HSE06 predicts that Cd on Hf's site in monoclinic HfO2 (space group P21/c) (with the pure elements as reservoirs) (remark: a hybrid suits this metal reservoir poorly; not checked against measurements) has an E_form (EF at midgap) of 8.26 eV, an equilibrium charge state for a mid-gap Fermi level of -2 e, a formation energy at the VBM for charge state +2 of 10.36 eV, a formation energy at the VBM for charge state +1 of 10.81 eV, a formation energy at the VBM for charge state 0 of 11.53 eV and a formation energy at the VBM for charge state -2 of 13.95 eV.

HSE06 predicts that As_{B} in h-boron nitride (space group P63/mmc) (using elemental reference phases for the atomic chemical potentials) (remark: not checked against measurements) has an E_form (EF at midgap) of 5.29 eV, an equilibrium charge state for a mid-gap Fermi level of 0.00 e, a formation energy at the VBM for charge state +2 of 3.82 eV, a formation energy at the VBM for charge state +1 of 4.44 eV, a formation energy at the VBM for charge state 0 of 5.29 eV and a formation energy at the VBM for charge state -2 of 15.67 eV.

HSE06 predicts that Er_{Zr} in monoclinic zirconium dioxide (using elemental reference phases for the atomic chemical potentials) (remark: a hybrid suits this metal reservoir poorly; the guest's 4f shell is frozen; not checked against measurements) has an E_form (EF at midgap) of 1.04 eV, an equilibrium charge state for a mid-gap Fermi level of -1 e and a formation energy at the VBM for charge state -1 of 3.67 eV.

r2SCAN with HSE06 band edges predicts that Ni on Si's site in 3C-SiC (space group F-43m) (with the pure elements as reservoirs) (remark: not checked against measurements) has an E_form (EF at midgap) of 4.37 eV and an equilibrium charge state for a mid-gap Fermi level of 0.00 e.

HSE06 predicts that Gd_{Ti} in rutile titania (using elemental reference phases for the atomic chemical potentials) (remark: a hybrid suits this metal reservoir poorly; the guest's 4f shell is frozen; not checked against measurements) has an E_form (EF at midgap) of 1.42 eV, an equilibrium charge state for a mid-gap Fermi level of -1 e, a formation energy at the VBM for charge state +1 of 1.57 eV and a formation energy at the VBM for charge state -1 of 3.12 eV.

r2SCAN+rVV10 with HSE06 band edges gives As_{Se} in cristobalite-like germanium diselenide (space group I-42d) (using elemental reference phases for the atomic chemical potentials) (remark: not checked against measurements) an E_form (EF at midgap) of 1.27 eV and an equilibrium charge state for a mid-gap Fermi level of 0.00 e.

HSE06 predicts that P_{O} in fluorite cerium dioxide (using elemental reference phases for the atomic chemical potentials) (remark: an unsure finite-size correction; not checked against measurements) has an E_form (EF at midgap) of -1.70 eV, an equilibrium charge state for a mid-gap Fermi level of 7 e and a formation energy at the VBM for charge state +7 of -14.40 eV.

rev-vdW-DF2 with HSE06 band edges predicts that Zr_{W} in 2H-tungsten diselenide (space group P63/mmc) (using elemental reference phases for the atomic chemical potentials) (remark: not checked against measurements) has an E_form (EF at midgap) of -1.53 eV and an equilibrium charge state for a mid-gap Fermi level of -2 e.

HSE06 predicts that Fe_{Hf} in HZO (space group Cmmm) (using elemental reference phases for the atomic chemical potentials) (remark: a hybrid suits this metal reservoir poorly; not checked against measurements) has an E_form (EF at midgap) of 6.30 eV, an equilibrium charge state for a mid-gap Fermi level of -1 e, a formation energy at the VBM for charge state +2 of 7.29 eV, a formation energy at the VBM for charge state +1 of 7.72 eV, a formation energy at the VBM for charge state 0 of 8.23 eV and a formation energy at the VBM for charge state -1 of 8.96 eV.

HSE06 gives Ce_{Ga} in monoclinic gallium(III) oxide (4i Wyckoff site, 6 O neighbours, mean distance 2.00 Å, chemical potentials set to the elemental phases) (remark: a hybrid suits this metal reservoir poorly; not checked against measurements) an E_form (EF at midgap) of -4.01 eV, an equilibrium charge state for a mid-gap Fermi level of 1 e, a formation energy at the VBM for charge state +1 of -6.12 eV and a formation energy at the VBM for charge state 0 of -2.86 eV.

r2SCAN with HSE06 band edges gives Na_{i} in B-niobium(V) oxide (space group C2/c) (using elemental reference phases for the atomic chemical potentials) (remark: a lower state may be missing; not checked against measurements) an E_form (EF at midgap) of -2.37 eV and an equilibrium charge state for a mid-gap Fermi level of 1 e.

HSE06 gives Si_{Ge} in germanium (using elemental reference phases for the atomic chemical potentials) (remark: an unsure finite-size correction; not checked against measurements) an E_form (EF at midgap) of 0.05 eV, an equilibrium charge state for a mid-gap Fermi level of 0.00 e and a formation energy at the VBM for charge state 0 of 0.05 eV.

r2SCAN+rVV10 with HSE06 band edges gives Hf on Sn's site in α-SnO (space group P4/nmm) (with the pure elements as reservoirs) (remark: an unsure finite-size correction; not checked against measurements) an E_form (EF at midgap) of -2.48 eV and an equilibrium charge state for a mid-gap Fermi level of 1 e.

HSE06 predicts that Mg_{i} in zinc-blende GeSi (using elemental reference phases for the atomic chemical potentials) (remark: a lower state may be missing; not checked against measurements) has an E_form (EF at midgap) of 2.14 eV, an equilibrium charge state for a mid-gap Fermi level of 2 e, a formation energy at the VBM for charge state +2 of 1.05 eV and a formation energy at the VBM for charge state +1 of 1.82 eV.

rev-vdW-DF2 with HSE06 band edges predicts that Zr_{Si} in beta-silicon nitride (space group P63/m) (using elemental reference phases for the atomic chemical potentials) (remark: not checked against measurements) has an E_form (EF at midgap) of 1.05 eV and an equilibrium charge state for a mid-gap Fermi level of 0.00 e.

rev-vdW-DF2 with HSE06 band edges predicts that Cu_{i} in zinc(II) selenide (using elemental reference phases for the atomic chemical potentials) (remark: a lower state may be missing; not checked against measurements) has an E_form (EF at midgap) of 1.33 eV and an equilibrium charge state for a mid-gap Fermi level of 1 e.

rev-vdW-DF2 with HSE06 band edges predicts that Au_{In} in indium(III) phosphide (using elemental reference phases for the atomic chemical potentials) (remark: not checked against measurements) has an E_form (EF at midgap) of 1.81 eV and an equilibrium charge state for a mid-gap Fermi level of -1 e.

rev-vdW-DF2 with HSE06 band edges predicts that Co_{i} in 3R-molybdenum disulphide (space group R3m) (using elemental reference phases for the atomic chemical potentials) (remark: a lower state may be missing; not checked against measurements) has an E_form (EF at midgap) of 1.03 eV and an equilibrium charge state for a mid-gap Fermi level of -1 e.

rev-vdW-DF2 with HSE06 band edges gives Zr on Al's site in alpha-AlF3 (space group R-3c) (with the pure elements as reservoirs) (remark: not checked against measurements) an E_form (EF at midgap) of -0.30 eV and an equilibrium charge state for a mid-gap Fermi level of 1 e.

rev-vdW-DF2 with HSE06 band edges predicts that As_{i} in tetragonal BTO (using elemental reference phases for the atomic chemical potentials) (remark: the perfect host is probably unstable at 0 K; a lower state may be missing; not checked against measurements) has an E_form (EF at midgap) of 3.37 eV and an equilibrium charge state for a mid-gap Fermi level of 3 e.

r2SCAN with HSE06 band edges predicts that Ru_{i} in cubic boron phosphide (using elemental reference phases for the atomic chemical potentials) (remark: a lower state may be missing; not checked against measurements) has an E_form (EF at midgap) of 5.54 eV and an equilibrium charge state for a mid-gap Fermi level of 0.00 e.

rev-vdW-DF2 with HSE06 band edges gives interstitial B in zinc-blende InSb (space group F-43m) (with the pure elements as reservoirs) (remark: an unsure finite-size correction; a lower state may be missing; not checked against measurements) an E_form (EF at midgap) of 2.94 eV and an equilibrium charge state for a mid-gap Fermi level of 1 e.

rev-vdW-DF2 with HSE06 band edges gives Ru on Ge's site in GeSi3 (space group P-4m2) (an ordered alloy, with the pure elements as reservoirs) (remark: not checked against measurements) an E_form (EF at midgap) of 0.87 eV and an equilibrium charge state for a mid-gap Fermi level of 0.00 e.

r2SCAN with HSE06 band edges predicts that Ge on Ga's site in zinc-blende GaAs (space group F-43m) (with the pure elements as reservoirs) (remark: not checked against measurements) has an E_form (EF at midgap) of 1.14 eV and an equilibrium charge state for a mid-gap Fermi level of 1 e.

HSE06 predicts that B_{Se} in GeAsSe (space group Pnna) (using elemental reference phases for the atomic chemical potentials) (remark: not checked against measurements) has an E_form (EF at midgap) of 3.09 eV, an equilibrium charge state for a mid-gap Fermi level of 0.00 e, a formation energy at the VBM for charge state +1 of 2.70 eV, a formation energy at the VBM for charge state 0 of 3.09 eV, a formation energy at the VBM for charge state -1 of 4.40 eV and a formation energy at the VBM for charge state -3 of 8.79 eV.

r2SCAN with HSE06 band edges predicts that B_{i} in InAl7N8 (space group Cm) (ordered compound, μi set to the pure elements) (remark: a lower state may be missing; an unsure finite-size correction; not checked against measurements) has an E_form (EF at midgap) of 3.04 eV and an equilibrium charge state for a mid-gap Fermi level of 3 e.

HSE06 predicts that Sb_{Zr} in PZT 50/50 (space group R3m) (using elemental reference phases for the atomic chemical potentials) (remark: a hybrid suits this metal reservoir poorly; not checked against measurements) has an E_form (EF at midgap) of 6.51 eV, an equilibrium charge state for a mid-gap Fermi level of 1 e and a formation energy at the VBM for charge state +1 of 4.54 eV.

r2SCAN with HSE06 band edges gives Pb on Bi's site in Aurivillius-phase SrBi2Ta2O9 (space group Cmc21) (with the pure elements as reservoirs) (remark: not checked against measurements) an E_form (EF at midgap) of 0.57 eV and an equilibrium charge state for a mid-gap Fermi level of -1 e.

r2SCAN+rVV10 with HSE06 band edges gives Cu_{Bi} in rhombohedral bismuth(III) telluride (space group R-3m) (using elemental reference phases for the atomic chemical potentials) (remark: not checked against measurements) an E_form (EF at midgap) of 1.10 eV and an equilibrium charge state for a mid-gap Fermi level of -2 e.

rev-vdW-DF2 with HSE06 band edges predicts that Br on Si's site in diamond cubic Si (space group Fd-3m) (with the pure elements as reservoirs) (remark: not checked against measurements) has an E_form (EF at midgap) of 2.64 eV and an equilibrium charge state for a mid-gap Fermi level of 1 e.

rev-vdW-DF2 with HSE06 band edges gives Sn_{S} in zinc-blende cadmium sulphide (using elemental reference phases for the atomic chemical potentials) (remark: not checked against measurements) an E_form (EF at midgap) of 3.49 eV and an equilibrium charge state for a mid-gap Fermi level of 1 e.

r2SCAN with HSE06 band edges gives Li_{i} in aluminum arsenide (using elemental reference phases for the atomic chemical potentials) (remark: a lower state may be missing; not checked against measurements) an E_form (EF at midgap) of -0.50 eV and an equilibrium charge state for a mid-gap Fermi level of 1 e.